Crystal, Space group, System, Theory, Remark, Result
amorphous In-Ga oxide (In:Ga = 1:5), -, "In atom (bonded to 6 O; 3.89 Å from the defect) at an O vacancy (charge 0; the missing O was bonded to 1 In and 2 Ga; nearest metals Ga at 1.5 Å, Ga at 1.7 Å, In at 2.2 Å, Ga at 3.5 Å and Ga at 3.6 Å)", r²SCAN, "such values missed their lab check, which had only other elements; a learned potential made the glass", quadrupole coupling C_Q of ¹¹⁵In 252 MHz; field-gradient asymmetry η 0.58
SiH2Cl2 adsorbed on Si-terminated tetragonal WSi2(112) precovered with 4.0 N(CH3)2 per nm², -, 1.24 nm² cell, optB88-vdW//rev-vdW-DF2, the same calculation in rev-vdW-DF2 missed its lab check on clean surfaces, adsorption energy (negative if bound) -0.46 eV; change in adsorption energy from the clean surface (positive if weaker) 0.00 eV
monoclinic hafnia, P21/c, "defect pair of a S-for-O substitution and H in an interstitial position, charge +3, on the O site with 3 Hf at 2.04 to 2.14 Å, atom: S with 1 O at 1.70 Å and 4 Hf at 2.50 to 3.23 Å, part of the defect", PBEsol ΔSCF on r2SCAN geometries, "such values missed their lab check, which had only other elements", core-level S 2p binding-energy shift (relative to S on O's site at charge 0) 3.31 eV
gaseous GeMe3(OAc), -, name: (acetato)trimethylgermane, G0W0@ωB97X-D3(BJ)//ωB97X-D3(BJ), -, "binding energy of occupied level 13 (counted from the highest, with levels of like energy grouped) 15.8 eV; binding energy of occupied level 14 (counted from the highest, with levels of like energy grouped) 16.0 eV; binding energy of occupied level 15 (counted from the highest, with levels of like energy grouped) 16.5 eV; binding energy of occupied level 16 (counted from the highest, with levels of like energy grouped) 19.0 eV"
Si–Ge bond cleavage in Si(GeH3)2(OH)-GeH3 (a cluster model of SiGe) by NH2O⁻ in aqueous solution, -, "associative pathway, 3 additional explicit waters, etchant concentration 1 mol/L", r2SCAN-D4/SMD//B3LYP-D4, this method missed its lab check; the change with temperature is unreliable; ωB97M-V's barriers for Ge and SiGe are far above those from measured etch rates, "log10 of the Eyring rate per bond in s⁻¹ (80 °C, 1 mol/L of etchant) 6.7"
the aqueous cleavage of the Si-Ge bond of SiH(GeH3)2-GeH3 (a cluster model of SiGe) by HF with H3O⁺, -, "3 further explicit waters, etchant at 1 mol/L, its parts already together, direct path with no adduct", PBE0-D3(BJ)/SMD//B3LYP-D4, this method missed its lab check; a lower path may exist; ωB97M-V's barriers for Ge and SiGe are far above those from measured etch rates, "Gibbs energy barrier at 25 °C (largest rise from the reactants or any minimum reached first) 143.7 kJ/mol; log10 of the Eyring rate per bond in s⁻¹ (25 °C, 1 mol/L of preassociated etchant) -12.4"
amorphous In-Ga-Zn oxide (In:Ga:Zn = 1:1:4), -, "Zn atom (bonded to 4 O; 3.88 Å from the defect) at interstitial H (charge -1; as a hydroxyl; nearest metals Zn at 2.3 Å, Zn at 2.7 Å, Zn at 2.7 Å, Ga at 2.8 Å and In at 2.8 Å)", HSE06 on r2SCAN geometries, "such values missed their lab check; a learned potential made the glass; metals trap two of the electrons, and in HSE06 such forms are almost never as stable as charge +1; includes a lasting rearrangement of the glass", quadrupole coupling C_Q of ⁶⁷Zn 22.0 MHz
bare W(110), -, "O atom (bonded to H and C, and to W of the surface) of intact adsorbed CF3COOH, coverage 0.88 per nm²", PBEsol ΔSCF on r2SCAN+rVV10 geometries, not checked against measurements, "core-level O 1s binding-energy shift (relative to O bonded to H and C in gaseous CF3COOH, after adding the adsorbate-free surface's work function) -2.81 eV"
CH3OH on Me-amd-precovered Ir(111) (2.5 Me-amd/nm²), -, "1.61 nm² cell, Me-amd: N,N'-dimethylacetamidinate", r2SCAN+rVV10//rev-vdW-DF2, the same calculation in rev-vdW-DF2 missed its lab check on clean surfaces, adsorption energy (negative if bound) -0.75 eV
antipolar orthorhombic Pbca ZrO2, -, "in-plane lattice fixed to the polar phase's (101) plane at -1% biaxial strain, most stable orientation of this phase", HSE06 on r2SCAN+rVV10 geometries, not checked against measurements, energy relative to the polar Pca21 film -11.4 meV per formula unit
beta-gallium(III) oxide, -, "Gd-for-Ga substitution, neutral defects on octahedrally coordinated Ga sites at 1×10²⁰ cm⁻³", HSE06 (partly with r2SCAN force constants) + T-matrix and Boltzmann transport, the same calculation in r2SCAN missed its lab check; the longest shear waves are probably too slow, mean phonon-defect scattering rate from the force-constant change alone (1 THz) 0.30 ns⁻¹
amorphous gallium-zinc oxide (2:1 Ga:Zn), -, "O atom (bonded to 2 Ga and 1 Zn; to 2 Ga and 2 Zn without the defect; 2.50 Å from the defect) at an O vacancy (charge +2; the missing O was bonded to 2 Ga and 1 Zn; nearest metals Ga at 2.0 Å, Ga at 2.3 Å, Zn at 2.5 Å, Ga at 3.1 Å and Ga at 3.4 Å)", r²SCAN, "such values missed their lab check; a learned potential made the glass; includes a lasting rearrangement of the glass; the sign means little, as η is near 1", quadrupole coupling C_Q of ¹⁷O 4.33 MHz; field-gradient asymmetry η 0.92